Simulation summary

Compound & Case & Functional & Remark & Arrhenius parameter E$_a$ of molecular desorption at 250 °C [eV] & Base-10 logarithm of the rate constant for desorption of the intact molecule in s⁻¹ at 150 °C & Base-10 logarithm of the rate constant for desorption of the intact molecule in s⁻¹ at 250 °C & Base-10 logarithm of the rate constant for desorption of the intact molecule in s⁻¹ at 350 °C \\
\hline
amorphous SiO$_2$ with 4.1 OH per 100 Å² of surface & bis(acetylacetonato)dicarbonylruthenium adsorbed on a full inhibitor layer of acetic acid (bound by AcOH + OH* → C2H3O2* + H2O; 3.4 per nm²), less one molecule per cell,, simulation cell cross-section 1.45 nm² & transition-state theory on HSE06-D3(BJ)//r2SCAN+rVV10 & not checked against measurements; one patch of a glass that a learned potential made; the slab has a lower form; with estimated vibrations & 0.95 & 7.3 & 9.5 & 11.0 \\